Relaxed structures from a DFT study of the reaction WCl5 → WCl4* + Cl* (dissociative adsorption) on bare Al(111)

They can include metastable forms and reference structures, such as a clean host or a free molecule. Learned potentials proposed many of the starting structures, and made any amorphous part.

A slab (Al64Cl5W, net moment 1.6 μB), relaxed in r2SCAN+rVV10 with the first 32 atoms held:
70
Lattice="11.281 0 0 -5.6405 9.7696 0 0 0 25" pbc="T T F"
Al 0 1.628 6
Al 2.82 1.628 6
Al 5.641 1.628 6
Al 8.461 1.628 6
Al -1.41 4.071 6
Al 1.41 4.071 6
Al 4.23 4.071 6
Al 7.051 4.071 6
Al -2.82 6.513 6
Al 0 6.513 6
Al 2.82 6.513 6
Al 5.641 6.513 6
Al -4.23 8.956 6
Al -1.41 8.956 6
Al 1.41 8.956 6
Al 4.23 8.956 6
Al 1.41 0.814 8.303
Al 4.23 0.814 8.303
Al 7.051 0.814 8.303
Al 9.871 0.814 8.303
Al 0 3.257 8.303
Al 2.82 3.257 8.303
Al 5.64 3.257 8.303
Al 8.461 3.257 8.303
Al -1.41 5.699 8.303
Al 1.41 5.699 8.303
Al 4.23 5.699 8.303
Al 7.051 5.699 8.303
Al -2.82 8.141 8.303
Al 0 8.141 8.303
Al 2.82 8.141 8.303
Al 5.641 8.141 8.303
Al -0.005 4.892 10.535
Al 2.825 4.891 10.535
Al 5.646 4.882 10.55
Al 8.455 4.882 10.55
Al -4.23 7.341 10.526
Al 2.85 0.014 10.627
Al 11.251 0.014 10.628
Al -1.387 2.432 10.586
Al 1.41 2.411 10.614
Al 4.207 2.432 10.586
Al 7.05 2.434 10.571
Al 1.41 7.335 10.57
Al -1.412 7.359 10.572
Al 4.232 7.359 10.572
Al -0.01 9.76 10.583
Al 2.83 9.76 10.583
Al -1.425 4.106 12.818
Al 4.245 4.106 12.818
Al 1.41 4.153 12.788
Al -2.832 6.485 12.794
Al -0.008 6.537 12.843
Al 2.829 6.537 12.843
Al 5.652 6.485 12.794
Al -4.23 8.954 12.803
Al 5.637 1.605 12.857
Al 8.465 1.605 12.857
Al 7.051 4.046 12.873
Al 1.41 8.944 12.896
Al -0.008 1.724 13.136
Al 2.829 1.724 13.134
Al -1.431 8.956 13.147
Al 4.249 8.956 13.145
W 1.413 0.435 15.117
Cl -2.174 8.697 15.341
Cl 4.999 8.697 15.339
Cl -0.278 2.177 15.472
Cl 3.102 2.177 15.473
Cl 1.413 0.152 17.452

A slab (Al64Cl5W, net moment 1.3 μB), relaxed in r2SCAN+rVV10 with the first 32 atoms held:
70
Lattice="11.281 0 0 -5.6405 9.7696 0 0 0 25" pbc="T T F"
Al 0 1.628 6
Al 2.82 1.628 6
Al 5.641 1.628 6
Al 8.461 1.628 6
Al -1.41 4.071 6
Al 1.41 4.071 6
Al 4.23 4.071 6
Al 7.051 4.071 6
Al -2.82 6.513 6
Al 0 6.513 6
Al 2.82 6.513 6
Al 5.641 6.513 6
Al -4.23 8.956 6
Al -1.41 8.956 6
Al 1.41 8.956 6
Al 4.23 8.956 6
Al 1.41 0.814 8.303
Al 4.23 0.814 8.303
Al 7.051 0.814 8.303
Al 9.871 0.814 8.303
Al 0 3.257 8.303
Al 2.82 3.257 8.303
Al 5.64 3.257 8.303
Al 8.461 3.257 8.303
Al -1.41 5.699 8.303
Al 1.41 5.699 8.303
Al 4.23 5.699 8.303
Al 7.051 5.699 8.303
Al -2.82 8.141 8.303
Al 0 8.141 8.303
Al 2.82 8.141 8.303
Al 5.641 8.141 8.303
Al 1.409 2.437 10.541
Al 7.052 2.437 10.541
Al 4.231 2.455 10.544
Al 9.871 2.431 10.553
Al -2.818 4.908 10.58
Al -0.002 4.908 10.58
Al 2.815 4.907 10.555
Al 5.646 4.908 10.555
Al -1.41 7.308 10.562
Al 1.381 7.35 10.628
Al 4.231 7.349 10.589
Al -4.2 7.35 10.628
Al -5.625 9.753 10.586
Al -2.848 9.755 10.599
Al 0.028 9.755 10.599
Al 2.805 9.753 10.586
Al 0.014 1.624 12.839
Al 8.447 1.624 12.839
Al 2.836 1.672 12.811
Al 5.625 1.672 12.811
Al -1.41 3.975 12.804
Al 1.431 4.046 12.817
Al 7.03 4.047 12.817
Al -1.41 8.979 12.772
Al 4.23 4.097 12.863
Al 2.824 6.541 12.863
Al 5.638 6.542 12.863
Al 4.23 8.964 12.906
Al -2.821 6.419 13.073
Al 0.002 6.418 13.073
Al -4.235 8.985 13.141
Al 1.414 8.985 13.143
W -1.408 7.699 15.046
Cl -3.458 9.218 15.318
Cl 0.639 9.221 15.319
Cl -3.099 5.963 15.42
Cl 0.285 5.964 15.42
Cl -1.409 7.97 17.384

A slab (Al64Cl5W, net moment 1.4 μB), relaxed in r2SCAN+rVV10 with the first 32 atoms held:
70
Lattice="11.281 0 0 -5.6405 9.7696 0 0 0 25" pbc="T T F"
Al 0 1.628 6
Al 2.82 1.628 6
Al 5.641 1.628 6
Al 8.461 1.628 6
Al -1.41 4.071 6
Al 1.41 4.071 6
Al 4.23 4.071 6
Al 7.051 4.071 6
Al -2.82 6.513 6
Al 0 6.513 6
Al 2.82 6.513 6
Al 5.641 6.513 6
Al -4.23 8.956 6
Al -1.41 8.956 6
Al 1.41 8.956 6
Al 4.23 8.956 6
Al 1.41 0.814 8.303
Al 4.23 0.814 8.303
Al 7.051 0.814 8.303
Al 9.871 0.814 8.303
Al 0 3.257 8.303
Al 2.82 3.257 8.303
Al 5.64 3.257 8.303
Al 8.461 3.257 8.303
Al -1.41 5.699 8.303
Al 1.41 5.699 8.303
Al 4.23 5.699 8.303
Al 7.051 5.699 8.303
Al -2.82 8.141 8.303
Al 0 8.141 8.303
Al 2.82 8.141 8.303
Al 5.641 8.141 8.303
Al 7.042 2.435 10.537
Al -1.408 7.338 10.537
Al 1.408 2.444 10.572
Al 9.872 2.431 10.564
Al 4.224 2.467 10.593
Al -2.811 4.88 10.551
Al 0.011 4.889 10.564
Al 2.839 4.888 10.572
Al 5.621 4.879 10.578
Al -4.235 7.348 10.579
Al 4.232 7.327 10.595
Al 1.421 7.351 10.583
Al 2.805 9.748 10.584
Al -2.845 9.763 10.593
Al 0.027 9.755 10.607
Al 5.647 9.752 10.572
Al -0.037 1.597 12.849
Al 5.615 1.619 12.84
Al 8.449 1.619 12.84
Al 1.419 4.118 12.849
Al 7.091 4.062 12.803
Al -2.792 6.483 12.803
Al 0.003 6.526 12.839
Al -1.414 8.98 12.838
Al 2.715 1.689 12.874
Al -1.386 4.057 12.862
Al 2.832 6.519 12.906
Al 5.65 6.508 12.876
Al 4.232 8.942 12.907
Al 4.27 4.078 13.1
Al -4.215 8.919 13.108
Al 1.414 8.953 13.164
W 4.087 0.892 14.981
Cl 1.962 2.128 15.316
Cl 4.966 3.249 15.283
Cl -3.17 8.732 15.289
Cl 0.655 9.39 15.35
Cl 4.164 0.847 17.338

A slab (Al64Cl5W, net moment 1.5 μB), relaxed in r2SCAN+rVV10 with the first 32 atoms held:
70
Lattice="11.281 0 0 -5.6405 9.7696 0 0 0 25" pbc="T T F"
Al 0 1.628 6
Al 2.82 1.628 6
Al 5.64 1.628 6
Al 8.461 1.628 6
Al -1.41 4.071 6
Al 1.41 4.071 6
Al 4.23 4.071 6
Al 7.051 4.071 6
Al -2.82 6.513 6
Al 0 6.513 6
Al 2.82 6.513 6
Al 5.64 6.513 6
Al -4.23 8.956 6
Al -1.41 8.956 6
Al 1.41 8.956 6
Al 4.23 8.956 6
Al 1.41 0.814 8.303
Al 4.23 0.814 8.303
Al 7.051 0.814 8.303
Al 9.871 0.814 8.303
Al 0 3.257 8.303
Al 2.82 3.257 8.303
Al 5.64 3.257 8.303
Al 8.461 3.257 8.303
Al -1.41 5.699 8.303
Al 1.41 5.699 8.303
Al 4.23 5.699 8.303
Al 7.051 5.699 8.303
Al -2.82 8.141 8.303
Al 0 8.141 8.303
Al 2.82 8.141 8.303
Al 5.64 8.141 8.303
Al 9.847 2.448 10.539
Al 5.627 0.033 10.581
Al 8.451 0.002 10.566
Al 7.021 2.435 10.583
Al 1.396 2.478 10.557
Al 4.255 2.463 10.578
Al 0.021 4.878 10.581
Al 2.826 4.854 10.642
Al 5.617 4.883 10.602
Al 8.443 4.894 10.57
Al -1.405 7.318 10.553
Al 1.412 7.321 10.563
Al 4.235 7.329 10.569
Al -4.225 7.354 10.584
Al -5.624 9.754 10.567
Al -2.848 9.752 10.578
Al 2.805 1.631 12.716
Al -0.072 1.644 12.758
Al -1.418 4.073 12.83
Al -1.381 8.883 12.785
Al 1.404 8.965 12.844
Al 8.415 1.629 12.852
Al 7.069 4.077 12.851
Al -2.824 6.523 12.885
Al 0.018 6.482 12.857
Al 2.813 6.545 12.852
Al 5.679 6.601 12.868
Al 4.238 8.975 12.88
Al -4.201 9.019 13.116
Al 5.547 1.666 13.181
Al 1.452 4.008 13.201
Al 4.293 4.184 13.191
W 3.294 2.495 15.108
Cl 2.001 0.252 15.269
Cl 5.45 1.309 15.439
Cl 1.193 3.765 15.461
Cl 4.502 4.575 15.546
Cl 3.171 2.256 17.451

A slab (Al64Cl5W, net moment 1.2 μB), relaxed in r2SCAN+rVV10 with the first 32 atoms held:
70
Lattice="11.281 0 0 -5.6405 9.7696 0 0 0 25" pbc="T T F"
Al 0 1.628 6
Al 2.82 1.628 6
Al 5.641 1.628 6
Al 8.461 1.628 6
Al -1.41 4.071 6
Al 1.41 4.071 6
Al 4.23 4.071 6
Al 7.051 4.071 6
Al -2.82 6.513 6
Al 0 6.513 6
Al 2.82 6.513 6
Al 5.641 6.513 6
Al -4.23 8.956 6
Al -1.41 8.956 6
Al 1.41 8.956 6
Al 4.23 8.956 6
Al 1.41 0.814 8.303
Al 4.23 0.814 8.303
Al 7.051 0.814 8.303
Al 9.871 0.814 8.303
Al 0 3.257 8.303
Al 2.82 3.257 8.303
Al 5.64 3.257 8.303
Al 8.461 3.257 8.303
Al -1.41 5.699 8.303
Al 1.41 5.699 8.303
Al 4.23 5.699 8.303
Al 7.051 5.699 8.303
Al -2.82 8.141 8.303
Al 0 8.141 8.303
Al 2.82 8.141 8.303
Al 5.641 8.141 8.303
Al 4.265 7.347 10.542
Al 0.043 0 10.58
Al 5.635 0.023 10.613
Al 8.468 0 10.565
Al -1.411 2.445 10.552
Al 4.248 2.426 10.613
Al 7.026 2.428 10.572
Al 1.413 2.458 10.56
Al -2.819 4.883 10.552
Al 2.806 4.884 10.553
Al 5.644 4.891 10.565
Al -1.395 7.322 10.56
Al 1.402 7.315 10.552
Al -4.209 7.364 10.58
Al -2.829 9.765 10.605
Al 0.031 4.902 10.666
Al -0.058 1.67 12.833
Al -1.481 4.03 12.823
Al 4.227 4.125 12.836
Al -2.814 6.442 12.833
Al 2.916 6.568 12.764
Al 1.455 8.926 12.836
Al 8.41 1.6 12.854
Al 2.774 1.721 12.876
Al 7 4.041 12.854
Al 5.699 6.55 12.852
Al -1.353 8.869 12.875
Al 4.292 8.988 12.852
Al 1.404 4.089 13.009
Al 0.013 6.499 13.007
Al 5.555 1.578 13.221
Al -4.126 9.016 13.179
W 3.506 0.396 14.995
Cl 0.813 5.352 14.973
Cl 5.581 1.594 15.546
Cl -4.211 8.965 15.514
Cl 2.372 2.346 15.713
Cl -1.013 8.205 15.709

A slab (Al64Cl5W, net moment 1.2 μB), relaxed in r2SCAN+rVV10 with the first 32 atoms held:
70
Lattice="11.281 0 0 -5.6405 9.7696 0 0 0 25" pbc="T T F"
Al 0 1.628 6
Al 2.82 1.628 6
Al 5.641 1.628 6
Al 8.461 1.628 6
Al -1.41 4.071 6
Al 1.41 4.071 6
Al 4.23 4.071 6
Al 7.051 4.071 6
Al -2.82 6.513 6
Al 0 6.513 6
Al 2.82 6.513 6
Al 5.641 6.513 6
Al -4.23 8.956 6
Al -1.41 8.956 6
Al 1.41 8.956 6
Al 4.23 8.956 6
Al 1.41 0.814 8.303
Al 4.23 0.814 8.303
Al 7.051 0.814 8.303
Al 9.871 0.814 8.303
Al 0 3.257 8.303
Al 2.82 3.257 8.303
Al 5.64 3.257 8.303
Al 8.461 3.257 8.303
Al -1.41 5.699 8.303
Al 1.41 5.699 8.303
Al 4.23 5.699 8.303
Al 7.051 5.699 8.303
Al -2.82 8.141 8.303
Al 0 8.141 8.303
Al 2.82 8.141 8.303
Al 5.641 8.141 8.303
Al -0.014 4.891 10.55
Al 0.003 0.027 10.6
Al 8.449 0.009 10.552
Al -1.391 2.432 10.578
Al 1.389 2.426 10.599
Al 4.22 2.445 10.557
Al 7.048 2.447 10.566
Al 2.816 4.92 10.57
Al 5.641 4.885 10.563
Al 8.455 4.885 10.566
Al 1.418 7.323 10.592
Al 4.198 7.314 10.57
Al 7.043 7.336 10.557
Al -1.427 7.362 10.577
Al -2.816 9.768 10.597
Al -0.038 9.766 10.577
Al 5.692 1.658 12.829
Al 1.384 4.113 12.802
Al 4.241 4.104 12.842
Al -2.822 6.454 12.83
Al -0.046 6.541 12.837
Al 5.615 6.489 12.844
Al 1.364 8.981 12.839
Al 4.181 8.956 12.806
Al 8.49 1.629 12.857
Al 2.864 1.719 12.865
Al -1.395 4.047 12.858
Al 7.06 4.066 12.88
Al -4.285 8.876 12.86
Al 0.07 1.587 13.2
Al 2.797 6.528 13.223
Al -1.507 9.012 13.177
W 2.134 0.391 14.972
Cl 2.708 6.534 15.399
Cl 0.069 1.599 15.523
Cl -1.44 8.964 15.51
Cl 3.279 2.373 15.628
Cl -4.657 8.195 15.651

A slab (Al64Cl5W, net moment 1.2 μB), relaxed in r2SCAN+rVV10 with the first 32 atoms held:
70
Lattice="11.281 0 0 -5.6405 9.7696 0 0 0 25" pbc="T T F"
Al 0 1.628 6
Al 2.82 1.628 6
Al 5.641 1.628 6
Al 8.461 1.628 6
Al -1.41 4.071 6
Al 1.41 4.071 6
Al 4.23 4.071 6
Al 7.051 4.071 6
Al -2.82 6.513 6
Al 0 6.513 6
Al 2.82 6.513 6
Al 5.641 6.513 6
Al -4.23 8.956 6
Al -1.41 8.956 6
Al 1.41 8.956 6
Al 4.23 8.956 6
Al 1.41 0.814 8.303
Al 4.23 0.814 8.303
Al 7.051 0.814 8.303
Al 9.871 0.814 8.303
Al 0 3.257 8.303
Al 2.82 3.257 8.303
Al 5.64 3.257 8.303
Al 8.461 3.257 8.303
Al -1.41 5.699 8.303
Al 1.41 5.699 8.303
Al 4.23 5.699 8.303
Al 7.051 5.699 8.303
Al -2.82 8.141 8.303
Al 0 8.141 8.303
Al 2.82 8.141 8.303
Al 5.641 8.141 8.303
Al -1.404 7.334 10.548
Al 5.641 0.029 10.6
Al 8.477 0.005 10.561
Al 1.42 2.445 10.55
Al 4.255 2.427 10.599
Al 7.034 2.433 10.566
Al -1.408 2.474 10.586
Al -2.792 4.87 10.587
Al -0.025 4.871 10.594
Al 2.822 4.894 10.551
Al 5.653 4.896 10.56
Al 1.419 7.324 10.552
Al 4.25 7.338 10.565
Al -4.215 7.359 10.578
Al -5.606 9.766 10.578
Al -2.826 9.767 10.599
Al -0.037 1.647 12.81
Al 8.423 1.614 12.836
Al 7.02 4.045 12.836
Al 1.417 4.103 12.846
Al 4.246 4.12 12.824
Al -2.821 6.471 12.809
Al 0.032 6.504 12.846
Al 1.46 8.944 12.826
Al 2.786 1.719 12.864
Al 2.845 6.528 12.867
Al 5.67 6.548 12.86
Al -1.35 8.883 12.858
Al 4.275 8.962 12.861
Al 5.567 1.586 13.205
Al -1.416 4.066 13.231
Al -4.132 9.012 13.177
W 3.541 0.409 14.977
Cl -1.443 4.034 15.406
Cl 5.609 1.608 15.529
Cl -4.175 8.982 15.505
Cl 2.394 2.383 15.643
Cl -0.969 8.205 15.662

A slab (Al64Cl5W, net moment 1.2 μB), relaxed in r2SCAN+rVV10 with the first 32 atoms held:
70
Lattice="11.281 0 0 -5.6405 9.7696 0 0 0 25" pbc="T T F"
Al 0 1.628 6
Al 2.82 1.628 6
Al 5.64 1.628 6
Al 8.461 1.628 6
Al -1.41 4.071 6
Al 1.41 4.071 6
Al 4.23 4.071 6
Al 7.051 4.071 6
Al -2.82 6.513 6
Al 0 6.513 6
Al 2.82 6.513 6
Al 5.64 6.513 6
Al -4.23 8.956 6
Al -1.41 8.956 6
Al 1.41 8.956 6
Al 4.23 8.956 6
Al 1.41 0.814 8.303
Al 4.23 0.814 8.303
Al 7.051 0.814 8.303
Al 9.871 0.814 8.303
Al 0 3.257 8.303
Al 2.82 3.257 8.303
Al 5.64 3.257 8.303
Al 8.461 3.257 8.303
Al -1.41 5.699 8.303
Al 1.41 5.699 8.303
Al 4.23 5.699 8.303
Al 7.051 5.699 8.303
Al -2.82 8.141 8.303
Al 0 8.141 8.303
Al 2.82 8.141 8.303
Al 5.64 8.141 8.303
Al 8.473 0.009 10.549
Al 5.638 0.027 10.598
Al -1.407 2.448 10.567
Al 1.422 2.445 10.557
Al 4.252 2.426 10.6
Al 7.032 2.432 10.578
Al -2.815 4.885 10.567
Al 0 4.885 10.564
Al 2.825 4.919 10.569
Al 5.654 4.891 10.551
Al -1.402 7.335 10.557
Al 1.443 7.313 10.572
Al 4.222 7.322 10.592
Al -4.214 7.361 10.577
Al -5.603 9.767 10.576
Al -2.823 9.768 10.598
Al -0.049 1.658 12.83
Al 1.402 4.105 12.843
Al 4.256 4.114 12.806
Al -2.82 6.454 12.83
Al 0.022 6.489 12.845
Al 5.685 6.541 12.837
Al 1.457 8.958 12.801
Al 4.276 8.982 12.835
Al 8.433 1.626 12.858
Al 2.78 1.717 12.867
Al 7.038 4.044 12.858
Al -1.419 4.065 12.881
Al -1.354 8.877 12.861
Al 5.57 1.587 13.2
Al 2.846 6.526 13.219
Al -4.135 9.012 13.17
W 3.507 0.389 14.976
Cl 2.887 6.625 15.393
Cl 5.589 1.575 15.52
Cl -4.217 8.975 15.499
Cl 2.38 2.372 15.645
Cl -1.009 8.182 15.662
